Simulation summary

| formula | space group | case | method | remark | m_e* [m₀] |
|---|---|---|---|---|---|
| KAlSeS | C2 | - | GGA-PBEsol | - | 0.29 |
| trigonal BeZn₂SeTe₂ | P3m1, No. 156 | - | HSE | - | 0.16 |
| monoclinic Cd₃ZnSe₃Te | Cm, No. 8 | - | r²SCAN | - | 0.10 |
| monoclinic ordered InP₀.₅Sb₀.₅ | Cm, No. 8 | - | HISS+SOC | - | 0.05 |
| cubic Cs₂KMoBr₆ | Fm3̄m, No. 225 | - | DFT-LDA | - | 1.67 |
| trigonal Al₄SeS₃Cl₄ | P3m1, No. 156 | - | rev-vdW-DF2 | - | 0.34 |
| trigonal SrMg₂Sb₂O₈ | P3̄, No. 147 | - | GGA-PBEsol | - | 0.46 |
| tetragonal Zn₂OS | I4̄2d, No. 122 | - | HSE12 | - | 0.21 |
| tetragonal AuGaSe₂ | P4₂/m, No. 84 | - | GGA-PBEsol | - | 0.66 |
| monoclinic AuGaGeSe₄ | C2, No. 5 | - | r²SCAN | - | 0.13 |
| monoclinic Na₂Li₂V₄Se₅S₃ | Cm, No. 8 | - | r²SCAN | - | 0.91 |
| tetragonal Ga₂NbPO₈ | P4̄, No. 81 | - | GGA-PBEsol | doubtful | 1.78 |
| rhombohedral BeHgS₂ | R3m, No. 160 | - | r²SCAN | - | 0.17 |
| Pt3SeS5 | Cm | sheet, 1 layer | rev-vdW-DF2 | doubtful | 0.37 |
| KGeO6I | P312 | - | TM | - | 0.56 |
| orthorhombic K₂SiF₂Br₂Cl₂ | Fmmm, No. 69 | - | GGA-PBEsol | - | 0.56 |
| Al2Ga4N2P3As | P1 | - | r²SCAN | doubtful: the gap is so narrow that the bands may be inverted | 0.11 |
| monoclinic PbCd₃S₄ | Cm, No. 8 | - | DFT-LDA | - | 0.45 |
| monoclinic KAlTi₂O₆ | C2/c, No. 15 | - | GGA-PBEsol | - | 7.49 |
| orthorhombic Mg₂TiGeN₄ | Pmn2₁, No. 31 | - | GGA-PBEsol | - | 1.20 |
| Zr2Ni2GaSb | I-42d | - | r²SCAN | doubtful | 0.64 |
| WMo2Se3Te3 | Cm | sheet, 1 layer | r2SCAN+D3(BJ) | - | 0.47 |
| rhombohedral strontium hexafluorogermanate | R3̄m, No. 166 | - | DFT-LDA | - | 0.55 |
| Nb2Mo2O11 | R-3m | sheet, 2 layers | rVV10 | - | 0.58 |
| monoclinic cupric sulfate | P2₁/m, No. 11 | nanosheet, number of layers: 1 | r2SCAN+D3(BJ) | not the ground state; doubtful | 4.30 |
| GaS | C2/m | sheet, 3 layers | HSE06+D3(BJ) | - | 0.29 |
| monoclinic InAl₃GaSb₅ | Cm, No. 8 | - | r²SCAN | - | 0.16 |
| Mg4Zn4SeTe7 | Pmm2 | - | DFT-LDA | - | 0.13 |
| monoclinic ordered HfS₁.₅Se₀.₅ | Pm, No. 6 | nanosheet, number of layers: 1 | r2SCAN+D3(BJ) | doubtful | 0.43 |
| rhombohedral Sn₂Ge₃SeTe₄ | R3m, No. 160 | - | r²SCAN | - | 0.25 |
| monoclinic KAlS₂ | C2/c, No. 15 | - | MVS | - | 0.38 |
| SrIn2SnO6 | R-3 | - | GGA-PBEsol | - | 0.32 |